With RPBE ΔSCF on r2SCAN+rVV10 geometries, we obtain for a surface Al atom (bonded to 6 Al, and to N of the adsorbate; 0.6 Å above the adsorbate-free surface's top heavy atom; one of 2 alike) beside intact adsorbed Zr(NMe2)4 on clean Al(111) surface (adsorbed at an areal density of 0.91/nm²) (remark: its lab check passed, but had no case like this) an Al 2p3/2 core-level binding energy relative to EF (calibrated against one experimental peak) of 72.96 eV and a ΔEB(Al 2p3/2) relative to the substrate line of 0.31 eV. With PBEsol ΔSCF on r2SCAN+rVV10 geometries, we obtain for a surface Al atom (bonded to 5 O, and to S of the adsorbate; 2.0 Å below the adsorbate-free surface's top heavy atom) beside intact adsorbed HexSH on OH-terminated amorphous Al2O3 (7.2 OH nm⁻²) (adsorbed at an areal density of 0.45/nm²) (remark: its lab check passed, but had no case like this; one small patch, and a learned potential made the glass; the surface is metastable, as it has a lower form; its calibration, in a metal, may not carry over) an Al 2p3/2 core ionization energy (relative to the vacuum level of the surface with no adsorbate, calibrated using one experimental peak) of 79.46 eV. Calculations on a surface Al atom (bonded to F and 3 N; 1.7 Å below the adsorbate-free surface's top heavy atom; one of 2 alike) beside intact adsorbed TiCl4 on AlN(0001), with three F for every four top Al atoms (coverage 1.00 per nm²) with PBEsol ΔSCF on r2SCAN+rVV10 geometries (remark: its lab check passed, but had no case like this; the slab has an unscreened polarization field; the slab's own field lowers the top's lines by roughly 0.55 eV against the substrate's; its calibration, in a metal, may not carry over; a bond of the surface opens) yield an Al 2p3/2 core ionization energy (relative to the vacuum level of the surface with no adsorbate, calibrated using one experimental peak) of 79.57 eV.